Simulation summary

| Compound | Symmetry | Case | Theory | Remark | Result |
|---|---|---|---|---|---|
| tetragonal DyAgTe$_2$ | P$\bar{4}$2$_1$m | - | r²SCAN | - | density of states within about 0.2 eV of the Fermi energy 0.758 states/eV per atom; spin polarisation near the Fermi level -72.67 %; largest local spin magnetic moment μ$_{spin}$ 4.809 μ_B |
| trigonal Nb$_2$CSe$_2$ | P$\bar{3}$m1 | - | LDA | - | density of states within about 0.2 eV of the Fermi energy 0.209 states/eV per atom |
| tetragonal Sc$_4$RuPd$_3$(110) slab | P4/mmm | thickness t = 11.3 Å | r²SCAN | doubtful | density of states within about 0.2 eV of the Fermi energy 0.606 states/eV per atom |
| BaAg2Al | R-3m | (11-20) surface, 11.4 Å film | HSE06 | - | density of states within about 0.2 eV of the Fermi energy 0.640 states/eV per atom |
| monoclinic La$_3$Co$_2$Ni$_4$ | C2/m | - | r²SCAN | - | density of states within about 0.2 eV of the Fermi energy 0.806 states/eV per atom |
| orthorhombic Mg$_2$Y$_3$Au$_3$Zn(010) slab | Amm2 | thickness t = 13.0 Å | r²SCAN | - | density of states within about 0.2 eV of the Fermi energy 0.796 states/eV per atom |
| rhombohedral Zr$_6$AlO | R$\bar{3}$ | - | HSE06 | - | density of states within about 0.2 eV of the Fermi energy 0.605 states/eV per atom |
| tetragonal MoCo$_3$Al$_2$(101) slab | P4/mmm | thickness t = 13.1 Å | r²SCAN | - | density of states within about 0.2 eV of the Fermi energy 0.543 states/eV per atom |
| Zr2ZnSi | Amm2 | (010) surface, 3.8 Å film | vdW-DF3-opt2 | - | density of states within about 0.2 eV of the Fermi energy 1.026 states/eV per atom |
| tetragonal Cu$_2$Al$_5$(110) slab | I4/mmm | thickness t = 9.9 Å | GAM | - | density of states within about 0.2 eV of the Fermi energy 0.392 states/eV per atom |
| monoclinic MoRu(100) slab | C2 | thickness t = 14.0 Å | PBEsol | - | density of states within about 0.2 eV of the Fermi energy 1.045 states/eV per atom |
| tetragonal Pt$_7$AlGe$_2$(100) slab | I4/mmm | thickness t = 6.0 Å | LDA | - | density of states within about 0.2 eV of the Fermi energy 0.439 states/eV per atom |
| orthorhombic Ti$_2$VSi$_6$ | C222 | - | HSE06 | - | density of states within about 0.2 eV of the Fermi energy 0.258 states/eV per atom |
| monoclinic Cu$_2$InSe$_2$S(010) slab | Cc | thickness t = 17.6 Å | HSE12s | - | density of states within about 0.2 eV of the Fermi energy 0.445 states/eV per atom |
| tetragonal Sc$_2$Mn$_2$CSi$_2$ | I4/mmm | - | PBEsol | - | density of states within about 0.2 eV of the Fermi energy 0.775 states/eV per atom; spin polarisation near the Fermi level 0.95 %; G$_{Hill}$ 102.5 GPa; Young's modulus (Voigt–Reuss–Hill average) 252.9 GPa; C11 358.7 GPa; C12 100.1 GPa |
| tetragonal BaPt$_2$Al$_2$(100) slab | I4/mmm | thickness t = 8.5 Å | PBEsol | doubtful | density of states within about 0.2 eV of the Fermi energy 0.492 states/eV per atom |